Simulation summary

- orthorhombic Ba$_3$Rh$_3$CuIr$_2$Sn$_6$ (F222): SG4 (remark: doubtful: it includes the strain energy of another functional's geometry) BaRhIrSn$_2$–BaRhCuSn$_2$ mixing energy (I-4m2 endmembers as reference) 0.687 meV/atom